{"compound": "CuGaAl intermetallic", "space_group": "P4/nmm", "system": "(101) surface, film 9.9 angstroms in thickness", "method": "AM05", "DOS near E_F (about ±0.2 eV) [states/eV per atom]": 0.441}
{"compound": "Mg4TiPt5 intermetallic", "space_group": "P4/mmm", "system": "(110) surface, film 6.2 angstroms in thickness", "method": "HSE06", "DOS near E_F (about ±0.2 eV) [states/eV per atom]": 0.364}
{"compound": "Ti3FeN (titanium iron nitride)", "space_group": "Cmcm", "system": "(110) surface, film 5.7 angstroms in thickness", "method": "r2SCAN", "DOS near E_F (about ±0.2 eV) [states/eV per atom]": 0.699}
{"compound": "Ca3Zn2Si4 (calcium zinc silicide)", "space_group": "C2/m", "system": "(010) surface, film 6.1 angstroms in thickness", "method": "SOGGA", "remark": "doubtful: the cell's symmetry or starting geometry may have kept it from a lower structure", "DOS near E_F (about ±0.2 eV) [states/eV per atom]": 0.427}
{"compound": "α-Sr2VO4 (100)", "system": "film 3.8 angstroms in thickness", "method": "r2SCAN+rVV10", "DOS near E_F (about ±0.2 eV) [states/eV per atom]": 0.188, "near-E_F spin polarization [%]": 100, "largest local spin magnetic moment μ_spin [μB]": 0.819}
{"compound": "CaPtGa2 intermetallic", "space_group": "Cmcm", "system": "(010) surface, film 15.1 angstroms in thickness", "method": "r2SCAN+SOC", "DOS near E_F (about ±0.2 eV) [states/eV per atom]": 0.509}
{"compound": "Ta3Mo3C4 (tantalum molybdenum carbide)", "space_group": "P4mm", "system": "(110) surface, film 4.4 angstroms in thickness", "method": "r2SCAN", "DOS near E_F (about ±0.2 eV) [states/eV per atom]": 0.356}
{"compound": "CoPtCu intermetallic", "space_group": "P4mm", "system": "(110) surface, film 3.8 angstroms in thickness", "method": "HSE06", "DOS near E_F (about ±0.2 eV) [states/eV per atom]": 0.279, "near-E_F spin polarization [%]": -25.59, "largest local spin magnetic moment μ_spin [μB]": 2.343}
{"compound": "Hf4InSn intermetallic", "space_group": "P4/mcc", "system": "(101) surface, film 6.5 angstroms in thickness", "method": "HSE06", "DOS near E_F (about ±0.2 eV) [states/eV per atom]": 0.651}
{"compound": "ZrIn2Al", "space_group": "I4/mmm", "system": "(100) surface, 8.2 Å film", "method": "HSE06", "remark": "doubtful", "DOS near E_F (about ±0.2 eV) [states/eV per atom]": 0.592}
{"compound": "Sc6Si2C", "space_group": "Fm-3m", "method": "PBEsol", "DOS near E_F (about ±0.2 eV) [states/eV per atom]": 0.940, "isotropic shear modulus μ (Hill approximation) [GPa]": 55.90, "Hill-averaged Young's modulus [GPa]": 138.8, "C11 [GPa]": 149.1, "C12 [GPa]": 59.91, "C44 [GPa]": 65.00}
{"compound": "Mg6AuZn", "space_group": "I4/mmm", "system": "(100) surface, 11.4 Å film", "method": "PBEsol", "DOS near E_F (about ±0.2 eV) [states/eV per atom]": 0.425}
{"compound": "YCo2P2", "space_group": "P4/nmm", "system": "(100) surface, 7.7 Å film", "method": "r2SCAN", "DOS near E_F (about ±0.2 eV) [states/eV per atom]": 0.499, "near-E_F spin polarization [%]": -10.42}
{"compound": "Ru3PtGeSi3 (110)", "space_group": "P4mm", "system": "film 8.5 angstroms in thickness", "method": "HSE06", "remark": "doubtful", "DOS near E_F (about ±0.2 eV) [states/eV per atom]": 0.243}
{"compound": "Ti4ZnGeC2 (11-20)", "space_group": "P-6m2", "system": "film 7.6 angstroms in thickness", "method": "LDA", "DOS near E_F (about ±0.2 eV) [states/eV per atom]": 0.648}
{"compound": "MnRu2As (manganese ruthenium arsenide)", "space_group": "Fm-3m", "system": "(110) surface, film 6.3 angstroms in thickness", "method": "HSE06", "DOS near E_F (about ±0.2 eV) [states/eV per atom]": 0.377, "near-E_F spin polarization [%]": 14.31, "largest local spin magnetic moment μ_spin [μB]": 4.217}